First-principles data

oxygen vacancy near the a-HfO2/a-InGa3Zn2O8 interface (d = 2.0 Å from interface 1 into a-HfO2, first shell 3 Hf / 1 Zn, EF = EV (a-InGa3Zn2O8), μ ref. O2 molecule) was studied in DFT-HSE06 (remark: one site in one model; not checked against measurements), where its formation energy (charge 0) equals 5.64 eV.
Within r2SCAN+rVV10//rev-vdW-DF2, cyclo[CH(Si)CHCHCHCH] adsorbed on Co/Si-terminated CoSi(100) (remark: the same calculation in rev-vdW-DF2 missed its lab check; the slab's lower magnetic state isn't used) is found to have a formation energy (against SiH4(g), CH4(g) and H2(g)) of 5.10 eV.
Within DFT-r2SCAN, Cu-for-Ta substitution in amorphous Ta50C25N25 (unweighted average over sites) (remark: a learned potential made the glass) is found to have a Bader charge of Cu of 0.19 e, a Bader volume of Cu of 12.3 Å³, a magnetic moment of Cu of 0.0 μB and a distance from Cu to its nearest atom of 2.02 Å.
yttrium ad-atom on a single freestanding sheet of 2H-phase MoSe2 was studied in DFT-HSE06 (remark: the same atoms are lower as another defect; not checked against measurements), where its formation energy when neutral (from hcp Y) equals 2.39 eV.
Within rev-vdW-DF2, CO on the Si-terminated IrSi(011) surface (axes b < a < c) is found to have a zero-point energy change on adsorption of 0.07 eV, a net Bader charge on the adsorbate of -0.25 e, a work function change on adsorption (one adsorbate per 1.57 nm²) of 0.16 eV and a highest harmonic wavenumber of the adsorbate of 1819 cm-1.
Within CCSD(T)//ωB97X-D3(BJ), the gas-phase dissociation SiMe(OMe)3 → Si(OMe)3 + CH3 (remark: not checked against measurements) is found to have a bond dissociation energy at 0 K of 4.16 eV.
wurtzite ZnO with Li on 4.17% of the cation sites and Al on 4.17% of the cation sites (stress-free, one quasi-random Zn44Li2Al2O48 cell) was studied in DFT-r2SCAN (remark: not checked against measurements), where its longitudinal sound speed along c at open circuit equals 6.48 km/s.
Within LAK on r2SCAN geometries, an O atom (bonded to 2 In and 2 Zn at 2.01 to 2.15 Å) in a-InZnO (In:Zn = 1:3) (pristine, quenched model 4) (remark: such values missed their lab check; a learned potential made the glass) is found to have a quadrupole coupling C_Q of ¹⁷O of -1.45 MHz.